At the HISS level, Li3SbS4 [No. 215] shows a computed smallest direct gap of 2.983 eV.
According to revPBE0, Sr2SiO4 [No. 11] has a computed smallest direct gap of 6.902 eV, a shear modulus (Hill average) of 22.92 GPa, a Young's modulus (Hill average) of 61.11 GPa, a Poisson's ratio (Hill average) of 0.333, a longitudinal speed of sound in a polycrystal of 4.702 km/s and a transverse speed of sound in a polycrystal of 2.352 km/s.
At the QSGW level, IF5 [No. 36] shows a computed smallest direct gap of 9.850 eV.
At the HSE06 level, Ge2SSeTe2 [Pm] (remark: doubtful) shows a computed smallest direct gap of 0.859 eV.